Simulation summary

We ran mBEEF on tetragonal FePtAl₂ (No. 123) and found that its ΔE_f is -0.84 eV atom⁻¹.
We ran PET-OMat-S (machine-learned potential) on tetragonal ZnPd₅Al₄ (No. 123) (remark: without LO-TO splitting) and found that its maximum zone-center phonon frequency (no LO-TO splitting) is 301 cm⁻¹.
We ran SevenNet-l3i5 (machine-learned potential) on monoclinic Pb₂CdS₂Se (No. 8) and found that its ΔE_f is -0.53 eV atom⁻¹.
When Y5Ag (P4/mmm) is calculated with SevenNet-0 (machine-learned potential), the modulus of rigidity (Hill average) is 7.78 GPa, the Hill-averaged Young's modulus is 22.17 GPa, the second-order elastic constant C11 is 62.42 GPa, the second-order elastic constant C12 is 45.39 GPa, the second-order elastic constant C13 is 41.02 GPa and the second-order elastic constant C33 is 60.74 GPa.